Crystal; Case; Method; Remark; Initial-state ΔBE(Zn 1s) vs. the Zn mean in the defect-free film [eV]; Initial-state chemical shift of the Zn 1s XPS binding energy from the same atom's defect-free value [eV]
amorphous oxide of In and Zn in the atomic ratio 5:1; "Zn atom (neighbours O at 1.93, 2.02 and 2.08 Å; H at 1.73 Å; nearest metal In at 3.09 Å; 1.73 Å from the defect) at an O vacancy holding one H (charge +1; as H on metal; the missing O was bonded to 2 In and 2 Zn; nearest metals Zn at 1.9 Å, In at 2.2 Å, In at 2.3 Å, Zn at 2.7 Å and In at 3.8 Å)"; r²SCAN; "not checked against measurements; a learned potential made the glass; without the cell's charged background, about 0.2 eV higher per unit of positive charge; with the core hole its sign may differ"; 0.63; 0.63
amorphous oxide of Ga and Zn in the atomic ratio 1:5; "Zn atom (with a share of the trapped electrons; neighbours O at 1.94, 2.02 and 2.06 Å; nearest metal Zn at 2.38 Å; 2.4 Å from the defect) at interstitial H (charge -1; as a hydroxyl; nearest metals Zn at 2.3 Å, Zn at 2.3 Å, Zn at 2.4 Å, Zn at 2.4 Å and Zn at 2.5 Å)"; r²SCAN; "not checked against measurements; a learned potential made the glass; it may ionize in a larger cell; metals trap two of the electrons, and in HSE06 such forms are almost never as stable as charge +1; includes a lasting rearrangement of the glass; without the cell's charged background, about 0.2 eV higher per unit of positive charge; with the core hole its sign may differ"; 0.23; 0.44
a-In–Ga–Zn–O with cation ratio In:Ga:Zn = 1:1:4; "Zn atom (bonded to 4 O; 3.98 Å from the defect) at an O vacancy (charge 0; the missing O was bonded to 4 Zn; nearest metals Zn at 1.6 Å, Zn at 1.9 Å, Zn at 1.9 Å, Zn at 3.0 Å and In at 3.6 Å)"; r²SCAN; "not checked against measurements; a learned potential made the glass; with the core hole its sign may differ"; 0.12; 0.07
amorphous Ga-Zn oxide (Ga:Zn = 1:1); "Zn atom (bonded to 4 O; 3.21 Å from the defect) at interstitial H (charge -1; as a hydroxyl; nearest metals Zn at 2.4 Å, Zn at 2.4 Å, Zn at 2.6 Å, Zn at 2.7 Å and Zn at 3.2 Å)"; r²SCAN; "not checked against measurements; a learned potential made the glass; metals trap two of the electrons; includes a lasting rearrangement of the glass; without the cell's charged background, about 0.2 eV higher per unit of positive charge; with the core hole its sign may differ"; -0.64; 0.11
a-In–Ga–Zn–O with cation ratio In:Ga:Zn = 5:1:3; "Zn atom (bonded to 5 O; 3.71 Å from the defect) at interstitial H (charge +1; as a hydroxyl; nearest metals Zn at 2.4 Å, Zn at 2.5 Å, Zn at 2.5 Å, In at 2.6 Å and In at 2.7 Å)"; r²SCAN; "not checked against measurements; a learned potential made the glass; the structure isn't a minimum in HSE06; includes a lasting rearrangement of the glass; without the cell's charged background, about 0.2 eV higher per unit of positive charge; with the core hole its sign may differ"; -0.04; -0.10
amorphous In-Zn oxide (In:Zn = 1:2); "Zn atom (bonded to 5 O; 2.35 Å from the defect) at interstitial H (charge +1; as a hydroxyl; nearest metals Zn at 2.4 Å, Zn at 2.5 Å, Zn at 2.5 Å, In at 2.6 Å and Zn at 2.6 Å)"; r²SCAN; "not checked against measurements; a learned potential made the glass; without the cell's charged background, about 0.2 eV higher per unit of positive charge; with the core hole its sign may differ"; 0.20; 0.18
amorphous Ga-Zn oxide (Ga:Zn = 1:2); "Zn atom (neighbours O at 1.91, 1.97 and 2.03 Å; H at 1.66 Å; nearest metal Zn at 2.83 Å; 1.66 Å from the defect) at an O vacancy holding one H (charge +1; as H on metal; the missing O was bonded to 4 Zn; nearest metals Zn at 1.7 Å, Zn at 1.9 Å, Zn at 2.1 Å, Zn at 2.4 Å and Zn at 3.4 Å)"; r²SCAN; "not checked against measurements; a learned potential made the glass; without the cell's charged background, about 0.2 eV higher per unit of positive charge; with the core hole its sign may differ"; 0.85; 0.79
amorphous oxide of In and Zn in the atomic ratio 1:1; "Zn atom (bonded to 3 O; to 4 O without the defect; 2.25 Å from the defect) at an O vacancy holding one H (charge -1; as H on metal; the missing O was bonded to 1 In and 3 Zn; nearest metals Zn at 2.2 Å, Zn at 2.2 Å, Zn at 2.2 Å, In at 2.3 Å and Zn at 2.7 Å)"; r²SCAN; "not checked against measurements; a learned potential made the glass; it may ionize in a larger cell; metals trap two of the electrons, and in HSE06 such forms are almost never as stable as charge +1; without the cell's charged background, about 0.2 eV higher per unit of positive charge; with the core hole its sign may differ"; 0.76; 0.88
amorphous Ga-Zn oxide (Ga:Zn = 2:1); "Zn atom (bonded to 4 O; 2.52 Å from the defect) at interstitial H (charge +1; as a hydroxyl; nearest metals Zn at 2.3 Å, Ga at 2.4 Å, Zn at 2.5 Å, Ga at 2.7 Å and Ga at 3.2 Å)"; r²SCAN; "not checked against measurements; a learned potential made the glass; includes a lasting rearrangement of the glass; without the cell's charged background, about 0.2 eV higher per unit of positive charge; with the core hole its sign may differ"; 0.22; -0.10